DFT results

## TiMoS2Se2 (space group P3m1)
GFN1-xTB (tight binding) results
remark: doubtful: it relaxed to a cell whose proportions differ from the given one's by over 8%
density of electronic states g(E) within roughly 0.4 eV on either side of the Fermi level: 0.522 states/eV per atom

## rutile molybdenum dioxide, Ta dopant on a Mo site, substitution level 1/8
SCAN results
density of electronic states g(E) within roughly 0.4 eV on either side of the Fermi level: 0.224 states/eV per atom
spin polarization ratio near the Fermi energy: 98.56 %
net spin magnetic moment per cell: 15 Bohr magnetons
highest spin moment of any atom: 2.034 Bohr magnetons

## tetragonal CuSn3O4 (space group P4mm), Al dopant on a Sn site (site 1 of 3), Al doping level: 16.7%
LDA results
density of electronic states g(E) within roughly 0.4 eV on either side of the Fermi level: 0.128 states/eV per atom

## trigonal GeSi2C2Sn (space group P3m1)
r²SCAN+D3(BJ) results
density of electronic states g(E) within roughly 0.4 eV on either side of the Fermi level: 0.117 states/eV per atom